With r2SCAN, we obtain for Li4GaRh3O8 (space group R-3m) a hole mass (in the ab plane) of 2.2 m_e and a hole mass (along c) of 4.5 m_e.
Calculations on LiAg<sub>2</sub>PS<sub>4</sub> (space group I-4) with r2SCAN yield a hole mass (in the ab plane) of 1.0 m_e and a hole mass (along c) of 1.8 m_e.
When CdSe (P63mc) is measured, the hole mass is 1.1 m_e (along c). When CdSe (hexagonal, P63mc) is measured, the hole mass is 0.45 m_e (in the basal plane, 298 K). With r2SCAN+rVV10, we obtain for cadmium selenide (CdSe) (space group I4/m) a hole mass (in the ab plane) of 2.4 m_e and a hole mass (along c) of 0.26 m_e.
Calculations on K<sub>3</sub>AlAs<sub>2</sub> (space group P-1) with r2SCAN+rVV10 yield a hole mass (along [110]) of 1.6 m_e and a hole mass (at 18° from [1−10]) of 45 m_e.
With r2SCAN+rVV10, we obtain for C<sub>7</sub>H<sub>3</sub>Cl<sub>2</sub>NO<sub>4</sub> (space group P-1) a hole mass (at 16° from a) of 1.5 m_e, a hole mass (at 16° from the normal to the ab plane) of 2.7 m_e and a hole mass (at 6° from the normal to the ac plane) of 19 m_e.
Calculations on CaCuF<sub>4</sub> (space group I4/mcm) with r2SCAN yield a hole mass (in the ab plane) of 23 m_e.
With r2SCAN+rVV10, we obtain for C<sub>8</sub>H<sub>11</sub>FeO<sub>5</sub> (space group P2<sub>1</sub>/m) a hole mass (along b) of 1.1 m_e.
Calculations on Fe(SO4)2 (space group P1) with r2SCAN+U yield a hole mass (at 19° from [111]) of 8.0 m_e, a hole mass (at 19° from a) of 12 m_e and a hole mass (at 15° from [01−1]) of 17 m_e.
With r2SCAN+U, we obtain for MnH2Se2O8 (space group P2_1/c) a hole mass (at 22° from the normal to the bc plane) of 17 m_e and a hole mass (along b) of 18 m_e.
Calculations on Li3AlMo2O6(AsO4)2 (space group P-1) with r2SCAN yield a hole mass (at 4° from b) of 2.0 m_e, a hole mass (at 9° from the normal to the bc plane) of 12 m_e and a hole mass (at 11° from c) of 23 m_e.
Calculations on CeSc<sub>2</sub>I<sub>6</sub> (space group C2/m) with r2SCAN+rVV10 yield a hole mass (along b) of 3.6 m_e, a hole mass (at 19° from c) of 15 m_e and a hole mass (at 19° from the normal to the bc plane) of 30 m_e.
With r2SCAN, we obtain for Li<sub>10</sub>Zn<sub>3</sub>Ge<sub>4</sub>O<sub>16</sub> (space group P1) a hole mass (along b) of 3.4 m_e, a hole mass (along a) of 10 m_e and a hole mass (along c) of 39 m_e.